Calculated properties

compound  space group  system  functional  result
Sn4SSe6Te  P3m1, No. 156  -  HSE06+D3(BJ)  density of states within about 0.4 eV of the Fermi level 0.089 states/eV per atom
Ti2TaMoC3  P-1, No. 2  (010) biaxial strain, ε = +1%  r²SCAN  density of states within about 0.4 eV of the Fermi level 0.420 states/eV per atom; energy relative to the unstrained cell 3.303 meV/atom; mean in-plane stress, positive in tension 4.411 GPa
HfPd9Sn2  P4/mmm, No. 123  -  HISS  density of states within about 0.4 eV of the Fermi level 0.168 states/eV per atom
B7N5P2  R3m, No. 160  -  r²SCAN  density of states within about 0.4 eV of the Fermi level 0.048 states/eV per atom
Ba2SrAl2SnSe9  P-3m1, No. 164  -  GGA-PBEsol  density of states within about 0.4 eV of the Fermi level 0.560 states/eV per atom
BaLaFeRuO6  P-421m  -  GGA-PBEsol  density of states within about 0.4 eV of the Fermi level 0.444 states/eV per atom; spin polarisation near the Fermi level -40.64 %; largest spin moment on one atom 3.098 μB; energy relative to the I-4 order -19.60 meV/atom
Hf9Ni11  I4/m, No. 87  P = 4 GPa  HSE06  density of states within about 0.4 eV of the Fermi level 0.423 states/eV per atom
α-NaHg  -  P = 4 GPa  optB88-vdW  density of states within about 0.4 eV of the Fermi level 0.367 states/eV per atom